## clean Cu(111), ordered monolayer of the phosphonic acid C6H2F5O3P (R-PO(OH)2 → RPO3H* + ½ H2, R = pentafluorophenyl), molecular coverage 2.6 nm⁻², 1 per periodic cell
optB88-vdW on rev-vdW-DF2 geometries results
remark: this kind of calculation missed its lab check; such changes were mostly too negative; noisy by about 0.05 eV
change in work function on coating: -0.08 eV